Relaxed structures from a DFT study of Mn on Al's site in InAlP2 (P-4m2)

They can include metastable forms and reference structures, such as a clean host or a free molecule. Learned potentials proposed many of the starting structures, and made any amorphous part.

A periodic cell (Al11In12MnP24, charge +4), relaxed in r2SCAN with forces of up to 0.11 eV/Å left:
48
Lattice="-4.0164 -8.0328 -5.6938 4.0164 -8.0328 5.6938 -8.0328 4.0164 5.6938" pbc="T T T"
P -3.858 -6.038 -3.948
Al -6.063 -6.007 -2.782
Mn -2.018 -6.029 -2.827
P -2.004 -7.9 -1.687
P -2.023 -4.178 -1.684
P -6.028 -8.048 -1.574
P -2.018 -12.047 -1.527
P -6.032 -3.984 -1.535
In -4.05 -8.03 -0.006
In -8.058 -4.065 -0.012
In -4.047 -4.054 0.023
P -3.979 -10.039 1.521
P -4.01 -6.052 1.55
P -4.038 -2.016 1.523
P -0.005 -10.036 1.57
P -8.041 -6.024 1.565
P -0.015 -6.04 1.568
P -0.036 -2.026 1.558
P -8.238 -1.989 1.721
Al -5.994 -10.024 2.808
Al -10.054 -6.052 2.816
Al -6.018 -6.035 2.837
Al -2.014 -10.023 2.853
Al -2.026 -6.032 2.865
Al -6.002 -2.014 2.875
Al -2.048 -2.026 2.85
P -6.006 -12.018 4.121
P -6.013 -8.051 4.132
P -6.035 -4.032 4.112
P -2.024 -4.028 4.14
P -6.03 0.02 4.105
P -2.005 -8.045 4.17
P 2.012 -8.013 4.164
In -8.003 -7.985 5.66
In -4.024 -7.969 5.663
In 0.006 -8.02 5.703
In -7.998 -3.993 5.681
In -4.026 -3.991 5.675
In -0.021 -4.023 5.687
In -7.983 -0.03 5.692
In -4.032 -0.004 5.673
In -7.993 3.978 5.67
P 0.034 -6.016 7.247
P -4.01 -2 7.245
P -3.998 -6.017 7.276
Al -6.011 -5.975 8.518
Al -1.966 -6.002 8.535
Al -6.01 -1.991 8.536

A periodic cell (Al11In12MnP24, charge +4, atomic moments summing to 2.3 μB), relaxed in r2SCAN with forces of up to 0.12 eV/Å left:
48
Lattice="-4.0164 -8.0328 -5.6938 4.0164 -8.0328 5.6938 -8.0328 4.0164 5.6938" pbc="T T T"
Al -6.036 -6.016 -2.788
Mn -2.013 -6.029 -2.825
P -2.019 -8 -1.653
P -2.008 -4.049 -1.655
P -6.037 -8.048 -1.556
P -1.995 -12.063 -1.535
P -6.031 -3.987 -1.532
In -4.03 -8.021 -0.038
In -8.057 -4.037 -0.009
In -4.018 -4.04 -0.028
P -4.003 -10.03 1.556
P -0.009 -10.037 1.561
P -8.032 -6.019 1.566
P -4.01 -6.031 1.567
P -0.007 -6.029 1.559
P -4.026 -2.02 1.555
P -0.022 -2.013 1.556
P 0.071 -14.047 1.673
P -8.115 -1.996 1.67
Al -6.025 -10.032 2.835
Al -2.005 -10.027 2.848
Al -10.051 -6.073 2.812
Al -2.016 -2.024 2.847
Al -6.027 -6.032 2.852
Al -2.003 -6.032 2.853
Al -6.006 -2.015 2.897
P -6.012 -12.03 4.133
P -6.023 -8.041 4.135
P -6.037 -4.031 4.136
P -2.022 -4.026 4.145
P -6.032 0.008 4.13
P -2.017 -8.041 4.168
P 2.021 -8.019 4.163
In -0.002 -4.009 5.65
In -8.009 -8.004 5.673
In -4.039 -7.993 5.671
In 0.004 -8.026 5.666
In -8.033 -4 5.675
In -4.021 -4.01 5.674
In -8.032 -0.018 5.675
In -4.027 -0.007 5.686
In -8.004 3.993 5.673
P -3.998 -6.024 7.266
P 0.026 -6.01 7.264
P -4.02 -2.011 7.253
Al -6.019 -5.976 8.508
Al -6.025 -2.01 8.535
Al -1.988 -6.015 8.553

A periodic cell (Al11In12MnP24, charge +2, atomic moments summing to 2.4 μB), relaxed in r2SCAN:
48
Lattice="-4.0164 -8.0328 -5.6938 4.0164 -8.0328 5.6938 -8.0328 4.0164 5.6938" pbc="T T T"
Mn -2.015 -6.026 -2.854
Al -6.054 -6.017 -2.796
P -6.03 -8.047 -1.568
P -2.029 -7.996 -1.649
P -2.019 -4.052 -1.649
P -2.008 -12.055 -1.539
P -6.029 -3.994 -1.541
In -8.028 -8.039 0.01
In -4.039 -8.022 -0.001
In -12.023 -4.032 -0.01
In -8.048 -4.023 0.019
In -4.032 -4.038 0.009
P -4.009 -10.031 1.537
P -0.023 -10.034 1.549
P -4.011 -6.032 1.547
P -4.023 -2.016 1.53
P -0.025 -2.017 1.539
P 0.04 -14.046 1.631
P -8.022 -6.024 1.558
P -0.009 -6.027 1.553
P -8.085 -1.997 1.642
Al -6.017 -10.033 2.838
Al -10.045 -6.068 2.794
Al -2.026 -2.027 2.847
Al -2.026 -10.024 2.855
Al -6.015 -6.031 2.853
Al -2.017 -6.031 2.861
Al -5.991 -2.017 2.889
P -6.01 -12.036 4.144
P -6.019 -8.039 4.146
P -6.028 -4.028 4.145
P -2.007 -4.022 4.135
P -6.022 0.003 4.136
P -2.013 -8.039 4.161
P 2.014 -8.026 4.158
In -8.016 -8.011 5.683
In -4.029 -8.002 5.7
In 0.001 -8.025 5.702
In -8.031 -3.998 5.679
In -4.001 -4.012 5.695
In -0.006 -4.011 5.695
In -8.027 -0.022 5.677
P 0.017 -6.017 7.241
P -4.016 -2.009 7.25
P -3.996 -6.017 7.26
Al -6.02 -5.981 8.492
Al -1.982 -6.017 8.55
Al -6.019 -2.009 8.529

A periodic cell (Al11In12MnP24, atomic moments summing to 3.7 μB), relaxed in r2SCAN with forces of up to 0.16 eV/Å left:
48
Lattice="-4.0164 -8.0328 -5.6938 4.0164 -8.0328 5.6938 -8.0328 4.0164 5.6938" pbc="T T T"
In -4.018 -8.016 -5.653
Al -6.096 -6.019 -2.827
P -2.017 -8.076 -1.641
P -6.041 -8.047 -1.569
P -2.026 -3.973 -1.639
P -2.005 -12.078 -1.538
P -6.061 -4.003 -1.542
In 0.002 -12.051 0.037
In -8.02 -8.043 0.011
In -4.01 -8.037 -0.047
In -4.014 -4.019 -0.041
In -8.033 -4.007 0.064
P -4.023 -10.031 1.54
P -0.021 -10.008 1.544
P -4.006 -6.031 1.518
P -0.009 -6.029 1.514
P -3.98 -2.012 1.524
P 0.008 -2.037 1.533
P -0.055 -14.047 1.634
P -8.01 -6.049 1.567
P -7.991 -2.002 1.639
Al -2.025 -10.033 2.848
Al 1.992 -9.976 2.837
Al -10.033 -6.088 2.83
Al -2.009 -6.033 2.827
Mn -10.048 -2.009 2.831
Al -1.99 -2.019 2.831
Al -6.019 -10.033 2.865
Al -5.998 -6.041 2.851
Al -5.953 -2.013 2.851
P -2.027 -8.031 4.149
P -5.988 -4.026 4.134
P -2.004 -4.026 4.122
P -6.001 -0.002 4.142
P -6.02 -12.029 4.183
P -6.015 -8.038 4.176
P 2.007 -7.999 4.159
In -8.039 -4.015 5.631
In -8.054 -0.007 5.635
In -0.011 -8.02 5.693
In -3.992 -4.012 5.699
In -0.009 -4.016 5.693
In -4.013 -8.028 5.75
P -0.044 -6.015 7.25
P -4.018 -5.997 7.268
P -4.011 -2.009 7.259
Al -6.035 -2.009 8.523
Al -2.022 -6.008 8.577

A periodic cell (Al11In12MnP24, charge -2, atomic moments summing to 4.1 μB), relaxed in r2SCAN with forces of up to 0.16 eV/Å left:
48
Lattice="-4.0164 -8.0328 -5.6938 4.0164 -8.0328 5.6938 -8.0328 4.0164 5.6938" pbc="T T T"
Al -6.029 -6.024 -2.865
Al -2.012 -10.048 -2.828
P -2.022 -12.065 -1.563
P -6.019 -4.021 -1.565
P -2.011 -8.075 -1.541
P -6.025 -8.029 -1.549
P -2.006 -3.979 -1.547
In -0.02 -16.039 0.008
In -0.015 -12.074 0.005
In -0.015 -8.052 -0.009
In -8.03 -8.024 0.003
In -3.997 -8.044 0
In -8.012 -3.999 0.008
In -3.997 -4 -0.009
In -0.018 -3.99 -0.004
P -4.019 -6.02 1.546
P -0.008 -6.024 1.537
P -7.992 -2.006 1.544
P -0.031 -14.055 1.552
P -4.024 -10.051 1.565
P -0.001 -10.05 1.552
P -8.031 -6.024 1.559
P -4.003 -1.995 1.558
P -0.001 -1.994 1.563
Al -2.004 -10.049 2.842
Al -2.009 -6.026 2.83
Al 1.992 -6.025 2.828
Al -6.013 -2.004 2.833
Al -6.026 -10.043 2.861
Al 2.001 -10.039 2.859
Al -6.019 -6.03 2.85
Mn -10.035 -2.012 2.853
Al -2.001 -1.999 2.854
P -6.022 -8.035 4.148
P -2.003 -8.031 4.118
P 1.996 -8.022 4.124
P -6.018 -4.017 4.138
P -2.012 -4.018 4.132
P -6.023 0.004 4.144
P -6.028 -12.047 4.152
In -3.995 -8.048 5.7
In -0.005 -8.027 5.689
In -4.015 -4.016 5.695
In -0.006 -4.017 5.695
P -4.018 -6.019 7.249
P -0.02 -6.022 7.248
P -4.016 -2.004 7.25
Al -2.017 -6.019 8.552

A periodic cell (Al11In12MnP24, charge -1, atomic moments summing to 4.4 μB), relaxed in r2SCAN:
48
Lattice="-4.0164 -8.0328 -5.6938 4.0164 -8.0328 5.6938 -8.0328 4.0164 5.6938" pbc="T T T"
Al -6.042 -6.025 -2.873
Al -2.005 -10.05 -2.827
P -2.017 -12.065 -1.563
P -6.025 -8.028 -1.552
P -6.024 -4.026 -1.561
P -2.006 -8.083 -1.541
P -2.008 -3.973 -1.546
In -0.021 -16.042 0.012
In -0.018 -12.07 0.009
In -4.016 -12.048 0.002
In -0.014 -8.052 -0.011
In -8.029 -8.026 0.002
In -3.996 -8.048 -0.008
In -8.012 -3.996 0.014
In -3.998 -3.997 -0.012
In -0.02 -3.992 -0.01
P -0.049 -14.055 1.544
P -4.016 -6.023 1.538
P -0.002 -6.021 1.53
P -7.978 -2.005 1.545
P -4.031 -10.045 1.566
P -0.003 -10.047 1.553
P -8.029 -6.025 1.557
P -3.992 -1.997 1.559
P 0.013 -1.999 1.556
Al -2.009 -10.05 2.845
Al -6.017 -6.027 2.847
Al -2.004 -6.023 2.827
Al 1.996 -6.026 2.834
Mn -10.038 -2.014 2.843
Al -6.004 -2.004 2.831
Al -1.988 -2.001 2.849
Al -6.031 -10.044 2.87
Al 1.994 -10.034 2.868
P -2.007 -8.027 4.122
P 1.997 -8.018 4.131
P -6.017 -4.016 4.138
P -2.006 -4.019 4.135
P -6.023 0.001 4.145
P -6.029 -12.05 4.161
P -6.023 -8.03 4.154
In -3.998 -8.049 5.707
In -0.005 -8.03 5.691
In -4.014 -4.018 5.695
P -4.031 -6.019 7.249
P -0.035 -6.022 7.247
P -4.015 -2.006 7.249
Al -2.031 -6.02 8.553

A periodic cell (Al11In12MnP24, charge +1, atomic moments summing to 3.1 μB), relaxed in r2SCAN:
48
Lattice="-4.0164 -8.0328 -5.6938 4.0164 -8.0328 5.6938 -8.0328 4.0164 5.6938" pbc="T T T"
In -4.016 -8.029 -5.685
Al -6.106 -6.024 -2.827
P -6.034 -8.042 -1.562
P -2.021 -8.021 -1.617
P -2.017 -4.03 -1.621
P -2.008 -12.057 -1.539
P -6.048 -4.008 -1.545
In 0.005 -12.05 0.01
In -8.023 -8.036 0.012
In -4.023 -8.031 -0.026
In -8.038 -4 0.038
In -4.024 -4.034 -0.022
P -4.02 -10.029 1.546
P -0.023 -10.03 1.544
P -4.019 -6.034 1.532
P -0.003 -6.031 1.54
P -3.974 -2.021 1.527
P 0 -2.021 1.535
P -0.05 -14.054 1.639
P -8.014 -6.022 1.564
P -7.985 -1.99 1.651
Al -10.035 -6.058 2.807
Al -2.017 -6.03 2.837
Mn -10.041 -2.009 2.775
Al -1.994 -2.021 2.847
Al -6.018 -10.032 2.863
Al -2.027 -10.033 2.855
Al -6.006 -6.029 2.86
Al -5.941 -2.007 2.867
P -2.017 -8.033 4.144
P -6.006 -4.02 4.146
P -2.003 -4.027 4.13
P -6.02 -12.033 4.17
P -6.017 -8.034 4.168
P 2.004 -8.022 4.151
P -6.013 0.003 4.15
In -4.01 -8.023 5.717
In -0.01 -8.031 5.697
In -8.034 -4.005 5.652
In -3.995 -4.009 5.699
In -0.009 -4.008 5.697
In -8.04 -0.018 5.658
P -0.044 -6.017 7.237
P -4.016 -6.016 7.258
P -4.009 -2.006 7.261
Al -6.032 -5.991 8.503
Al -6.024 -2.009 8.525
Al -2.018 -6.015 8.568

A periodic cell (Al11In12MnP24, charge +3, atomic moments summing to 1.8 μB), relaxed in r2SCAN with forces of up to 0.10 eV/Å left:
48
Lattice="-4.0164 -8.0328 -5.6938 4.0164 -8.0328 5.6938 -8.0328 4.0164 5.6938" pbc="T T T"
Al -6.04 -6.02 -2.805
Mn -2.009 -6.029 -2.84
P -2.021 -8.004 -1.653
P -2.009 -4.046 -1.656
P -6.024 -8.048 -1.562
P -1.998 -12.063 -1.54
P -6.018 -3.995 -1.539
In -4.027 -8.023 -0.016
In -12.02 -4.033 -0.013
In -8.046 -4.028 -0.012
In -4.015 -4.041 -0.008
P -3.995 -10.032 1.542
P -0.011 -10.036 1.549
P -4.006 -6.033 1.548
P -4.011 -2.018 1.534
P -0.015 -2.017 1.542
P 0.062 -14.047 1.647
P -8.021 -6.018 1.555
P -0.003 -6.029 1.552
P -8.092 -1.997 1.657
Al -6.006 -10.03 2.832
Al -2.007 -10.027 2.847
Al -10.045 -6.073 2.801
Al -6.01 -6.032 2.845
Al -2.007 -6.03 2.847
Al -2.011 -2.026 2.841
Al -5.98 -2.016 2.887
P -6.011 -12.034 4.133
P -6.017 -8.039 4.139
P -6.03 -4.03 4.135
P -2.004 -4.026 4.14
P -6.025 0.01 4.125
P -2.002 -8.039 4.16
P 2.024 -8.02 4.158
In -8.01 -8.011 5.679
In -4.024 -8.001 5.67
In 0.011 -8.027 5.687
In -8.031 -4 5.674
In -4.006 -4.012 5.672
In 0.004 -4.008 5.677
In -8.028 -0.022 5.674
In -4.015 -0.009 5.682
P 0.029 -6.014 7.241
P -3.995 -6.025 7.258
P -4.008 -2.012 7.251
Al -6.021 -5.977 8.499
Al -1.975 -6.014 8.538
Al -6.019 -2.01 8.528

A periodic cell (Al23In24MnP48, charge +2, atomic moments summing to 2.5 μB), relaxed in r2SCAN:
96
Lattice="0 8.0328 11.3876 8.0328 -12.0491 0 8.0328 12.0491 0" pbc="T T T"
In 8.053 -8.035 0.017
In 0.005 -0.009 0.001
In 3.995 0.003 0.015
In 4.017 4.03 -0.001
In 12.048 4.018 -0.001
P 8.032 -2.006 1.544
P 12.046 -2.005 1.542
P 8.041 2.013 1.543
P 12.041 2.009 1.546
P 4.03 6.035 1.54
P 8.038 6.025 1.547
P 12.047 6.029 1.55
P 8.021 10.034 1.543
P 8.04 -10.056 1.615
P 8.032 -6.021 1.55
P 4.013 -2.009 1.551
P 4.003 2.031 1.611
Al 6.018 -6.022 2.842
Al 10.053 -5.99 2.814
Al 6.025 -2.009 2.84
Al 10.037 -2.002 2.834
Al 6.033 6.033 2.842
Al 10.039 6.02 2.842
Al 6.013 10.037 2.842
Al 10.029 10.011 2.822
Mn 2.003 2.011 2.863
Al 6.052 2.019 2.861
Al 10.036 2.009 2.85
Al 14.02 2.002 2.869
P 6.024 -4.015 4.138
P 10.044 -4.008 4.139
P 1.983 0.001 4.094
P 6.028 0.003 4.134
P 10.038 0 4.142
P 14.044 -0.009 4.144
P 2.032 4.019 4.092
P 6.04 4.028 4.145
P 14.055 4.02 4.144
P 6.026 8.035 4.138
P 10.04 8.027 4.148
P 10.045 4.019 4.151
In 8.034 -4.014 5.681
In 4.017 0.018 5.668
In 8.034 0.001 5.691
In 12.035 0 5.696
In 0.004 4.003 5.669
In 4.038 4.015 5.69
In 8.043 4.024 5.705
In 12.046 4.02 5.699
In 4.018 8.039 5.683
In 8.029 8.033 5.689
In 12.052 8.032 5.688
In 8.012 12.05 5.69
P 8.044 -6.029 7.229
P 8.034 -2.009 7.238
P 4.017 2.006 7.24
P 8.038 2.009 7.244
P 12.045 2.008 7.245
P 4.011 6.031 7.238
P 4.011 10.038 7.243
P 8.03 10.037 7.243
P 12.042 10.055 7.227
P 8.037 14.057 7.238
P 8.028 6.036 7.253
P 12.05 6.032 7.251
Al 6.03 -1.999 8.53
Al 10.037 -2.007 8.534
Al 6.037 2.005 8.542
Al 10.04 2.012 8.542
Al 2.007 6.015 8.535
Al 6.014 6.022 8.543
Al 10.037 6.029 8.542
Al 14.063 6.014 8.531
Al 6.013 10.046 8.536
Al 10.037 10.05 8.534
Al 6.017 14.059 8.533
Al 10.04 14.057 8.537
P 10.043 -0.006 9.842
P 2.009 4.014 9.832
P 6.023 4.015 9.833
P 10.041 4.019 9.835
P 14.061 4.013 9.826
P 2.005 8.037 9.836
P 6.008 8.044 9.848
P 10.041 8.043 9.832
P 14.063 8.042 9.829
P 6.025 12.047 9.835
P 10.044 12.053 9.835
P 6.034 -0.007 9.851
In 4.015 4.014 11.377
In 8.033 4.021 11.375
In 12.053 4.027 11.37
In 8.029 8.037 11.379
In 12.047 8.035 11.378
In 8.034 12.053 11.38
In 8.032 16.057 11.375

A periodic cell (Al23In24MnP48, atomic moments summing to 3.7 μB), relaxed in r2SCAN:
96
Lattice="0 8.0328 11.3876 8.0328 -12.0491 0 8.0328 12.0491 0" pbc="T T T"
In 8.03 -8.039 0.036
In 4.018 0.009 0.036
In 4.025 4.006 0.033
In 8.038 12.06 0.039
P 8.031 -2.005 1.537
P 12.05 -2.006 1.537
P 8.058 2.013 1.539
P 12.02 2.012 1.541
P 4.022 6.037 1.548
P 8.034 6.021 1.545
P 12.045 6.023 1.548
P 8.028 10.025 1.548
P 7.981 -10.039 1.611
P 8.027 -6.01 1.551
P 4.017 -2.025 1.551
P 4.059 2.01 1.609
Al 6.017 -6.019 2.848
Al 10.041 -5.963 2.841
Al 6.028 -2.011 2.844
Al 10.039 -1.989 2.833
Al 6.071 2.011 2.844
Al 6.028 6.031 2.847
Al 10.037 6.008 2.845
Al 6.017 10.038 2.844
Al 10.038 9.984 2.845
Mn 2 2.012 2.854
Al 10.037 2.01 2.851
Al 14.001 2.008 2.851
P 6.028 -4.014 4.146
P 10.044 -3.975 4.144
P 2.004 -0.054 4.086
P 6.041 -0.001 4.136
P 10.043 0.003 4.14
P 14.044 -0.005 4.141
P 6.039 4.021 4.141
P 10.042 4.012 4.148
P 14.042 4.021 4.142
P 2.006 4.077 4.086
P 6.024 8.035 4.147
P 10.041 7.997 4.152
In 8.042 -8.023 5.658
In 8.037 -4.008 5.696
In 4.007 0.001 5.65
In 8.04 -0.004 5.699
In 12.044 -0.005 5.702
In 4.008 4.021 5.658
In 8.037 4.017 5.705
In 12.045 4.016 5.706
In 4.015 8.044 5.698
In 8.031 8.031 5.698
In 12.053 8.031 5.696
In 8.042 12.047 5.659
P 8.038 -6.022 7.237
P 4.009 2.007 7.211
P 8.034 2.003 7.25
P 4.008 6.027 7.234
P 8.031 10.045 7.236
P 12.05 10.049 7.231
P 8.038 14.062 7.212
P 8.037 -2.006 7.252
P 12.045 2.002 7.251
P 8.029 6.025 7.251
P 12.05 6.026 7.25
P 4.009 10.044 7.257
Al 6.026 -2.001 8.54
Al 6.016 2.005 8.529
Al 2.006 6.03 8.545
Al 6.012 6.025 8.537
Al 10.039 6.028 8.542
Al 14.064 6.026 8.539
Al 6.022 10.041 8.542
Al 10.04 10.047 8.528
Al 6.031 14.053 8.527
Al 10.038 14.061 8.517
Al 10.037 -2.009 8.563
Al 10.039 1.998 8.556
P 6.027 0.001 9.841
P 2.01 4.014 9.826
P 6.018 4.014 9.823
P 10.041 4.017 9.833
P 14.064 4.014 9.824
P 6.012 8.033 9.842
P 10.042 8.039 9.828
P 14.07 8.042 9.842
P 6.024 12.048 9.835
P 10.042 12.057 9.819
P 10.042 -0.007 9.867
P 2.01 8.036 9.862
In 4.016 4.011 11.379
In 8.026 4.02 11.375
In 12.056 4.018 11.376
In 8.032 8.038 11.378
In 12.048 8.038 11.381
In 8.037 12.052 11.377
In 12.043 12.054 11.381
In 8.034 16.059 11.377

A periodic cell (Al23In24MnP48, charge -1, atomic moments summing to 4.4 μB), relaxed in r2SCAN:
96
Lattice="0 8.0328 11.3876 8.0328 -12.0491 0 8.0328 12.0491 0" pbc="T T T"
In 8.016 -8.053 0.011
In 8.03 -4.021 0.002
In 12.053 -4.023 0.003
In 4.03 0.017 0.017
In 16.052 0.017 0.016
In 4.033 3.998 0.013
In 8.032 8.036 0
P 7.981 -10.042 1.54
P 8.032 -2.006 1.548
P 12.047 -2.007 1.548
P 4.067 2.007 1.541
P 8.052 2.009 1.545
P 12.028 2.01 1.546
P 8.032 6.018 1.544
P 12.048 6.019 1.543
P 8.033 -6.023 1.55
P 4.012 -2.015 1.553
P 4.012 6.026 1.552
P 8.034 10.034 1.552
Al 6.024 -6.031 2.845
Al 6.019 -2.006 2.847
Al 10.039 -1.99 2.848
Al 6.034 2.007 2.821
Al 10.039 2.005 2.844
Al 14.045 2.007 2.82
Al 6.02 6.019 2.844
Al 10.039 6.002 2.842
Al 6.025 10.043 2.847
Al 10.037 -6 2.869
Mn 2.007 2.004 2.859
Al 10.038 10.014 2.872
P 6.025 -4.019 4.142
P 10.042 -3.982 4.147
P 6.024 0.002 4.14
P 14.06 0.001 4.139
P 6.024 4.013 4.138
P 10.041 4.004 4.143
P 14.059 4.012 4.139
P 2.009 4.082 4.149
P 6.024 8.03 4.141
P 10.041 7.992 4.143
P 2.008 -0.069 4.154
P 10.042 0.008 4.15
In 8.033 -4.017 5.699
In 3.996 -0.017 5.681
In 8.024 -0.003 5.694
In 12.06 -0.003 5.694
In 0.024 4.039 5.678
In 3.994 4.038 5.679
In 8.027 4.013 5.688
In 12.055 4.014 5.688
In 4.016 8.033 5.7
In 8.033 8.03 5.695
In 12.048 8.03 5.695
In 8.053 12.032 5.684
P 8.035 -2.009 7.25
P 4.011 2.011 7.22
P 8.032 2.008 7.245
P 12.047 2.008 7.244
P 8.033 6.016 7.244
P 12.045 6.017 7.244
P 8.036 14.064 7.221
P 8.028 -6.018 7.259
P 4.019 6.031 7.258
P 4.012 10.042 7.25
P 8.026 10.03 7.252
P 12.054 10.031 7.251
Al 6.023 -2.014 8.543
Al 6.009 2.008 8.524
Al 10.039 1.998 8.547
Al 6.026 6.026 8.541
Al 10.038 6.02 8.541
Al 14.051 6.026 8.542
Al 6.022 10.035 8.543
Al 10.039 10.037 8.538
Al 6.035 14.058 8.524
Al 10.039 14.059 8.523
Al 10.039 -2.009 8.558
Al 2.006 6.035 8.553
P 6.022 0.006 9.818
P 2.008 4.013 9.833
P 6.025 4.013 9.829
P 10.041 4.012 9.837
P 14.057 4.013 9.829
P 6.028 8.025 9.831
P 10.042 8.028 9.836
P 14.054 8.026 9.831
P 6.027 12.055 9.817
P 10.041 12.051 9.827
P 10.042 0 9.851
P 2.009 8.035 9.856
In 4.017 4.02 11.386
In 8.029 8.037 11.385
In 12.053 8.037 11.386
In 8.028 12.045 11.376
In 12.053 12.045 11.376

A periodic cell (Al23In24MnP48, charge +1, atomic moments summing to 3.1 μB), relaxed in r2SCAN:
96
Lattice="0 8.0328 11.3876 8.0328 -12.0491 0 8.0328 12.0491 0" pbc="T T T"
In 8.037 -8.042 0.013
In 0.002 0.005 0.009
In 4.016 0.005 0.015
In 4.023 4.007 0.009
P 8.027 -6.027 1.544
P 4.021 -2.013 1.546
P 8.032 -2.012 1.536
P 12.051 -2.014 1.535
P 8.057 2.009 1.533
P 12.025 2.007 1.535
P 4.027 6.023 1.541
P 8.034 6.024 1.54
P 12.049 6.024 1.544
P 8.024 10.036 1.54
P 7.995 -10.047 1.619
P 4.049 2.011 1.617
Al 6.017 -6.023 2.844
Al 10.044 -5.998 2.813
Al 6.031 -2.013 2.841
Al 10.04 -2.007 2.826
Mn 2.003 2.012 2.805
Al 6.079 2.011 2.845
Al 10.039 2.007 2.844
Al 6.032 6.028 2.842
Al 10.039 6.021 2.833
Al 6.016 10.036 2.841
Al 10.038 10.016 2.818
Al 13.998 2.004 2.852
P 6.028 -4.018 4.138
P 10.045 -4.012 4.134
P 2.002 -0.005 4.088
P 6.042 -0.002 4.131
P 10.043 -0.008 4.133
P 14.043 -0.007 4.137
P 2.012 4.024 4.091
P 6.043 4.02 4.138
P 10.043 4.019 4.139
P 14.043 4.017 4.136
P 6.026 8.032 4.139
P 10.041 8.027 4.139
In 4.018 0.011 5.649
In 8.033 -8.04 5.655
In 8.036 -4.015 5.682
In 8.043 -0.004 5.691
In 12.04 -0.007 5.694
In 4.023 4.009 5.66
In 8.042 4.015 5.699
In 12.043 4.012 5.698
In 4.017 8.036 5.684
In 8.032 8.031 5.685
In 12.052 8.031 5.682
In 8.03 12.054 5.66
P 8.04 -6.029 7.226
P 8.038 -2.013 7.238
P 4.017 2.004 7.224
P 8.037 2 7.245
P 12.047 1.999 7.246
P 4.011 6.023 7.228
P 8.032 6.026 7.243
P 12.05 6.026 7.241
P 4.012 10.037 7.244
P 8.033 10.043 7.229
P 12.047 10.049 7.219
P 8.036 14.058 7.222
Al 6.026 -2.001 8.525
Al 10.039 -2.015 8.54
Al 6.027 2.005 8.534
Al 10.041 2.001 8.544
Al 2.007 6.02 8.533
Al 6.018 6.02 8.533
Al 10.04 6.028 8.534
Al 14.062 6.018 8.528
Al 6.022 10.04 8.532
Al 10.041 10.048 8.522
Al 6.025 14.051 8.528
Al 10.04 14.059 8.522
P 6.028 -0.008 9.84
P 2.011 4.016 9.825
P 6.022 4.013 9.826
P 10.042 4.014 9.829
P 14.062 4.011 9.822
P 2.01 8.035 9.849
P 6.016 8.036 9.837
P 10.043 8.038 9.82
P 14.064 8.04 9.828
P 6.026 12.042 9.833
P 10.044 12.053 9.817
P 10.043 -0.015 9.851
In 4.017 4.011 11.374
In 8.031 4.017 11.369
In 12.054 4.017 11.368
In 8.038 8.032 11.373
In 12.045 8.032 11.374
In 8.041 12.051 11.373
In 12.042 12.052 11.379
In 8.034 16.059 11.369

A periodic cell (Al11In12MnP24, charge +2, net moment 2 μB), relaxed in HSE06:
48
Lattice="-4.0164 -8.0328 -5.6938 4.0164 -8.0328 5.6938 -8.0328 4.0164 5.6938" pbc="T T T"
Al -6.08 -6.019 -2.796
P -2.038 -8.071 -1.611
P -6.036 -8.05 -1.563
P -2.023 -3.977 -1.614
P -2.018 -12.066 -1.534
P -6.028 -3.995 -1.541
In -8.026 -8.041 0.016
In -4.047 -8.031 0.005
In -8.04 -4.027 0.026
In -4.038 -4.033 0.015
P -4.018 -10.038 1.541
P -0.024 -10.036 1.544
P -4.01 -6.034 1.541
P -0.006 -6.029 1.54
P -4.005 -2.01 1.526
P -0.013 -2.015 1.537
P -0.032 -14.045 1.605
P -8.013 -6.032 1.555
P -8 -1.997 1.598
Al -6.024 -10.037 2.847
Al -10.036 -6.087 2.796
Mn -10.04 -2.01 2.84
Al -2.014 -2.024 2.845
Al -2.029 -10.023 2.852
Al -6.012 -6.031 2.857
Al -2.014 -6.028 2.852
Al -5.968 -2.013 2.886
P -6.018 -4.024 4.149
P -2.005 -4.02 4.134
P -6.016 0.002 4.145
P -6.009 -12.037 4.16
P -6.013 -8.04 4.155
P -2.01 -8.034 4.155
P 2.005 -8.014 4.161
In -8.021 -8.01 5.672
In -4.019 -8 5.703
In -0.007 -8.021 5.703
In -8.03 -4.004 5.666
In -3.997 -4.012 5.695
In -0.014 -4.013 5.699
In -8.026 -0.017 5.672
In -8.016 4.001 5.678
P -0.006 -6.016 7.241
P -4.015 -2.012 7.247
P -3.998 -6.01 7.254
Al -6.02 -5.96 8.487
Al -6.021 -2.009 8.522
Al -1.996 -6.016 8.559

A periodic cell (Al11In12MnP24, charge +1, net moment 3 μB), relaxed in HSE06:
48
Lattice="-4.0164 -8.0328 -5.6938 4.0164 -8.0328 5.6938 -8.0328 4.0164 5.6938" pbc="T T T"
Al -6.119 -6.024 -2.827
P -2.024 -8.082 -1.576
P -6.039 -8.043 -1.559
P -2.017 -3.969 -1.583
P -2.015 -12.069 -1.535
P -6.05 -4.008 -1.545
In -8.023 -8.037 0.012
In -4.039 -8.037 -0.015
In -8.035 -4.004 0.041
In -4.037 -4.032 -0.015
P -4.022 -10.037 1.547
P -0.023 -10.033 1.537
P -4.017 -6.034 1.529
P -0.001 -6.031 1.531
P -3.968 -2.016 1.522
P 0.005 -2.018 1.534
P -0.085 -14.052 1.619
P -8.009 -6.03 1.558
P -7.956 -1.989 1.628
Al -10.029 -6.076 2.805
Al -2.014 -6.028 2.835
Mn -10.048 -2.01 2.787
Al -1.991 -2.022 2.846
Al -6.021 -10.035 2.864
Al -2.027 -10.032 2.854
Al -6.006 -6.03 2.86
Al -5.934 -2.005 2.862
P -2.015 -8.03 4.143
P -5.996 -4.018 4.146
P -2.002 -4.026 4.132
P -6.019 -12.032 4.179
P -6.013 -8.037 4.174
P 1.998 -8.015 4.154
P -6.005 0.004 4.152
In -8.021 -4.006 5.65
In -8.03 -8.032 5.692
In -4.004 -8.02 5.718
In -0.014 -8.029 5.695
In 4.011 -8.029 5.695
In -3.993 -4.006 5.697
In -0.014 -4.011 5.699
In -8.026 -0.013 5.66
P -4.014 -6.006 7.249
P -0.052 -6.019 7.233
P -4.006 -2.006 7.254
Al -6.031 -5.974 8.495
Al -6.022 -2.01 8.517
Al -2.023 -6.012 8.568
